Calculated properties

According to PBEsol, a neutral molybdenum antisite on the platinum site (MoPt) in Mo2CrPtN in P4/mmm (30-atom cell, from the pure elements) has a defect formation enthalpy ΔHf of 0.92 eV. At the r2SCAN level, a neutral Sc-on-K antisite in K2ScRuO6 in Fm-3m (40-atom cell, from the pure elements) shows a defect formation enthalpy ΔHf of -4.92 eV. According to MACE-MPA-0+D3(BJ) (machine-learned potential), a neutral vacant hydrogen site (VH) in HSbS2 in P-1 (32-atom cell, from the pure elements) has a defect formation enthalpy ΔHf of 0.67 eV. According to PBEsol, a neutral Ni vacancy in Y2PtNiC in P4/mmm (30-atom cell, from the pure elements) has a defect formation enthalpy ΔHf of 3.20 eV.